Calculated properties

Rh2O3(II)-type iron(III) oxide, (100) face, 10.3 Å film by r²SCAN => average DOS within approximately ±0.2 eV of the Fermi level 0.401 states/eV per atom, spin polarisation near the Fermi level -71.98 %, maximum site-projected spin moment 4.049 μB
Zr$_{4}$GeC$_{2}$As (P$\bar{6}$m2), (11$\bar{2}$0) face, 8.4 Å film by GGA-PBEsol => average DOS within approximately ±0.2 eV of the Fermi level 0.417 states/eV per atom
MgZnIn (P$\bar{6}$m2), (11$\bar{2}$0) face, 9.3 Å film by GGA-PBEsol (remark: doubtful) => average DOS within approximately ±0.2 eV of the Fermi level 0.485 states/eV per atom
VMo$_{3}$Ga$_{2}$C$_{2}$ (P3m1), (11$\bar{2}$0) face, 7.5 Å film by r²SCAN => average DOS within approximately ±0.2 eV of the Fermi level 0.666 states/eV per atom
Co3PdNi2 (P-6m2), (11-20) surface, 5.1 Å film by HSE06 => average DOS within approximately ±0.2 eV of the Fermi level 0.247 states/eV per atom
MnAgAl$_{2}$ (P4/mmm), (110) face, 9.8 Å film by WC (remark: doubtful) => average DOS within approximately ±0.2 eV of the Fermi level 0.478 states/eV per atom, spin polarisation near the Fermi level -15.36 %
Ta$_{3}$NbC$_{2}$N$_{2}$ (P$\bar{6}$m2) by r2SCAN+SOC => average DOS within approximately ±0.2 eV of the Fermi level 0.512 states/eV per atom
Sc$_{2}$Au$_{2}$Zn$_{3}$, (100)-oriented film, about 9 Å thick (on the ordered crystal's own axes), with Ag for the outermost Au by vdW-DF-C09 => average DOS within approximately ±0.2 eV of the Fermi level 0.822 states/eV per atom
SrAg$_{2}$Al$_{2}$ (I4/mmm), (100) face, 8.7 Å film by r²SCAN (remark: doubtful) => average DOS within approximately ±0.2 eV of the Fermi level 0.603 states/eV per atom
Sc$_{3}$RuPt$_{2}$, (10$\bar{1}$0)-oriented film, about 12 Å thick ({211} on the underlying cubic axes), with Cu for the outermost Pt by vdW-DF-C09 (remark: doubtful) => average DOS within approximately ±0.2 eV of the Fermi level 0.542 states/eV per atom
Ta$_{4}$Pd (Fmmm) by r2SCAN+rVV10 => average DOS within approximately ±0.2 eV of the Fermi level 0.954 states/eV per atom
V$_{6}$Ga$_{2}$C (I4/mmm), (101) face, 17.6 Å film by HSE06 => average DOS within approximately ±0.2 eV of the Fermi level 0.435 states/eV per atom
Cu$_{4}$Al (P2$_{1}$/m), (100) face, 8.4 Å film by GGA-PBEsol => average DOS within approximately ±0.2 eV of the Fermi level 0.389 states/eV per atom
La$_{3}$Zn$_{2}$Al (P4/mmm), (110) face, 13.0 Å film by BEEF-vdW => average DOS within approximately ±0.2 eV of the Fermi level 0.950 states/eV per atom
NbW, (010)-oriented film, about 11 Å thick ({100} on the underlying cubic axes) by HSE06 => average DOS within approximately ±0.2 eV of the Fermi level 0.751 states/eV per atom
WIrRh (P2$_{1}$/m), (010) face, 8.7 Å film by GGA-PBEsol => average DOS within approximately ±0.2 eV of the Fermi level 1.125 states/eV per atom
CrIr$_{4}$, (110)-oriented film, about 8 Å thick ({210} on the underlying cubic axes), with Co for the outermost Ir by LDA => average DOS within approximately ±0.2 eV of the Fermi level 1.470 states/eV per atom, spin polarisation near the Fermi level -5.63 %, maximum site-projected spin moment 1.326 μB
BaNiGa3 (I4mm), (100) surface, 6.6 Å film by r2SCAN+rVV10 => average DOS within approximately ±0.2 eV of the Fermi level 0.686 states/eV per atom
AgCu$_{3}$ (P4/nmm), (001) face, 13.7 Å film by r²SCAN => average DOS within approximately ±0.2 eV of the Fermi level 0.271 states/eV per atom
HfTa$_{5}$Mo$_{6}$ (Immm), (001) face, 20.4 Å film by HSEsol => average DOS within approximately ±0.2 eV of the Fermi level 0.708 states/eV per atom
orthorhombic palladium monosilicide, (110) face, 4.4 Å film by HSE06 (remark: doubtful) => average DOS within approximately ±0.2 eV of the Fermi level 0.288 states/eV per atom
Hf2CoN2 (I4/mmm), (001) surface, 5.8 Å film by r2SCAN+SOC => average DOS within approximately ±0.2 eV of the Fermi level 0.216 states/eV per atom, maximum site-projected spin moment 1.101 μB, maximum absolute local orbital moment 0.048 μB
Sc$_{2}$Si$_{3}$ (Fdd2), (100) face, 6.7 Å film by MS1 => average DOS within approximately ±0.2 eV of the Fermi level 0.439 states/eV per atom
Ti$_{4}$WCo$_{3}$ (P4/mmm), (110) face, 10.7 Å film by HSE06 => average DOS within approximately ±0.2 eV of the Fermi level 0.490 states/eV per atom